{"formula": "IrTe6Br3", "sg": "#167", "xc": "r2SCAN+rVV10", "calculated widest gap near the Fermi level [eV]": 1.270, "calculated gap between filled and empty levels [eV]": 1.270}
{"formula": "Mg8La (110) surface", "sg": "#139", "case": "slab thickness = 6.8 Å", "xc": "DFT (PBEsol)", "calculated band gap [eV]": 0.0}